First-principles data

Formula & Symmetry & Functional & Result \\
\hline
epsilon-NiIn & P6/mmm, hexagonal & HSE06 & average volume per atom 17 Å³ per atom \\
ordered Mg0.75Hg0.25Te & P-43m, cubic & PET-OMAD-S (machine-learned potential) & Tr(κL)/3 at 300 K 1.327 W/(m·K); orientation-averaged phonon thermal conductivity at 300 K for isotopically pure material 1.342 W/(m·K) \\